Calculated properties

Within HSE06 on r²SCAN geometries, an O atom (neighbours Zn at 1.94 Å (which has 4 O), Zn at 2.03 Å (3 O), In at 2.11 Å (5 O), Zn at 2.22 Å (5 O); 3.25 Å from the defect) at an O vacancy (charge 0; the missing O was bonded to 3 In and 2 Zn; nearest metals Zn at 1.6 Å, In at 1.9 Å, In at 2.4 Å, Zn at 2.4 Å and In at 2.7 Å) in a-InZnO (In:Zn = 1:2) (remark: such values missed their lab check; a learned potential made the glass; includes a lasting rearrangement of the glass) is found to have an oxygen-17 quadrupolar coupling C_Q of -2.54 MHz and an asymmetry η_Q of the quadrupole coupling tensor of 0.79.

Within RPBE//rev-vdW-DF2, CHCHCHCHCHCH_ads on iridium (100) (remark: the same calculation in rev-vdW-DF2 missed its lab check) is found to have a formation energy w.r.t. CH4(g) + H2(g) of 5.89 eV.

Within LC-ωPBE-D3(BJ)/SMD//B3LYP-D4, Ge-Ge bond cleavage in GeH2(GeH3)-GeH3 (a cluster model of germanium) by HF2⁻ in aqueous solution (2 extra explicit H2O, [etchant] = 1 M, direct route, no adduct) (remark: this method missed its lab check; a lower path may exist; ωB97M-V's barriers for Ge and SiGe are far above those from measured etch rates) is found to have a ΔG‡(25 °C, largest rise from reactants or any earlier minimum) of 163.4 kJ mol⁻¹ and a log₁₀(k_TST/s⁻¹) per bond (25 °C, [etchant] = 1 M) of -15.8.

Within HSE06 ΔSCF on r²SCAN geometries, an In atom (with a share of the trapped electrons; neighbours O at 2.14, 2.17, 2.21 and 2.22 Å; nearest metal Ga at 2.75 Å; 3.59 Å from the defect) at an O vacancy holding one H (charge -1; as H on metal; the missing O was bonded to 1 In and 2 Ga; nearest metals In at 1.9 Å, Ga at 2.0 Å, Ga at 2.8 Å, Ga at 3.5 Å and Ga at 3.6 Å) in a-InGaO (In:Ga = 1:5) (remark: not checked against measurements; a learned potential made the glass; it may ionize in a larger cell; metals trap two of the electrons, and in HSE06 such forms are almost never as stable as charge +1; without the cell's charged background, about 0.2 eV higher per unit of positive charge) is found to have an In 3d core-level shift (CLS) from the mean In binding energy in the pristine film of -1.13 eV.

Within RPBE, an ordered alloy with titanium at a site fraction x = 1/16 on the copper sublattice of copper (Cu) (space group #225) (Cu15Ti (neutral, Im-3m), loaded in tension along [110] with the transverse and shear stresses relaxed) is found to have a true tensile stress at 8.1% strain of 3.73 GPa, a true tensile stress at 8.8% strain of 3.60 GPa and a true tensile stress at 10% strain of 3.09 GPa.

the reactant complex of the gas-phase protolysis SiH(N(CH3)2)3 + HCl → SiHCl(N(CH3)2)2 + HN(CH3)2 (spin multiplicity 1) was studied in ωB97M-V//ωB97X-D3(BJ) (remark: not checked against measurements), where its H_rel (298 K, separated reactants as zero) equals -38.0 kJ mol⁻¹.

Within r²SCAN on HSE06 geometries, the Y(Al)–Zr(Al) complex in w-aluminium nitride (charge -1, spin 1, about Cs symmetry, nucleus: Zr with 5 N at 2.10 to 2.79 Å, part of the defect and with the most spin) (remark: hardly checked against measurements for such a metal; sensitive to the k-mesh; the orbital term is left out, and may be large; the isotropic part lacks core polarization; in a test radical the isotropic part was over 25% off the all-electron value) is found to have a ⁹¹Zr anisotropic hyperfine coupling constant b (A∥ = a + 2b) of -6.66 MHz.

The F(O)–V(Ga) complex in monoclinic gallium sesquioxide (with the Ga site 4-coordinated by O (⟨d⟩ = 1.84 Å) and the O site 3-coordinated by Ga (⟨d⟩ = 1.91 Å), net spin moment 1 μ_B at q = -1, 0 μ_B at q = -2, q = -2 metastable) was studied in DD-r²SCAN (remark: such values missed their lab check), where its photoluminescence linewidth at 0 K for recombination of a conduction-band electron with the defect in charge state -1 equals 0.59 eV.